Calculated properties

Task: estimate the PBEsol result for polar Pca2₁ HfO2 containing Y on 12.5% of cation sites together with compensating O-site vacancies on 3.12% of O sites ((111) thin film under 0% biaxial strain, one quasirandom Hf28Y4O62 supercell) (remark: not checked against measurements).
Answer: orientationally averaged static dielectric constant, clamped cell 23.7, out-of-plane static dielectric constant at fixed strain 23.0, orientationally averaged ε∞ 4.97, static dielectric tensor component ε11 at fixed strain, with 1 along the long axis a 20.4, clamped static relative permittivity along b 24.1 and clamped static relative permittivity along the polar axis c 26.8

Q: What does r2SCAN+rVV10 give for the reaction Si-CH3 + HF → Si-F + CH4 of one molecule with one Si-CH3 bond in porous OSG (SiCOH) network of composition Si27C18O45H54 with three Si atoms for every two methyl groups (before reaction, with the molecule sitting by one 1.84 Å bond taken as typical, where the attacked silicon bonds to 3 O and 1 C and the departing carbon to 3 H and 1 Si, making angles of 111°, 111° and 111° with the bond) (remark: the glass is a bond-switching model)?
A: The Si–C distance for the scissile bond (attacked to departing atom) is 1.83 angstrom, the separation between the Si under attack and the incoming molecule's F is 3.13 angstrom, the distance between the F of the molecule and the transferred H is 0.97 angstrom and the distance between the leaving C and the transferred H is 2.93 angstrom.